Simulation summary

Q: What does r2SCAN+rVV10 give for a single W adatom on Al(111) with 0.25 ML Ge substituted into the top layer (remark: the adatom is metastable, as it's lower once it enters or rearranges the surface; functionals disagree on its spin; the added element's arrangement is assumed)?
A: The distance to the nearest Ge atom (at its lowest site) is 2.38 Å, the height above the clean surface's outermost atom (at its lowest site) is 1.35 Å and the magnitude of its Hirshfeld spin moment (at its lowest site) is 1.26 μB.